DFT results

Compound & Symmetry & Method & Permittivity at 633 nm (ε1) & Permittivity at 633 nm (ε2) \\
\hline
intermetallic Mg$_8$AgSn$_2$ & C2/m & r2SCAN & -14 & 33 \\
intermetallic La$_2$Ag$_4$Zn$_5$ & Fmmm & r2SCAN & -6.2 & 17 \\